| Compound | Symmetry | System | Theory | Remark | Computed gap between filled and empty levels [eV] |
|---|---|---|---|---|---|
| CrSiTe$_3$ | - | neutral Si-on-Cr antisite in a sheet, 30 atoms/cell | PBE | doubtful: the moment doesn't fit the electron count, so bands are partly filled on this k-mesh | 0.000 |
| HfZrSi2O8 | I-4m2 | Sb substituting for Si (site 2 of 2), 16.7% Sb | PBEsol | - | 0.000 |
| In$_2$GaN$_3$ | P3m1, no. 156 | substitutional Pb on the In site (site 4 of 4), 8.33% Pb doping | LDA | - | 0.000 |
| graphite (C) | P63/mmc | neutral F interstitial, 48-atom cell | r2SCAN | doubtful: the moment doesn't fit the electron count, so bands are partly filled on this k-mesh | 0.000 |
| Ge15Si | Pm | - | PBE | - | 0.000 |
| CdZn$_2$Se$_3$ | P3m1, no. 156 | substitutional Bi on the Se site (next to 3 Cd and 1 Zn), 1/12 substitution | PBE | doubtful: the moment doesn't fit the electron count, so bands are partly filled on this k-mesh | 0.000 |
| BiSbTe$_3$ | - | neutral Te monovacancy (next to 2 Bi and 1 Sb) in a sheet, 20 atoms/cell | PBEsol | - | 0.454 |
| Sb2STe2 | R3m | neutral S-on-Sb antisite (3-fold site), 35-atom cell | PBE+D3(BJ) | - | 0.000 |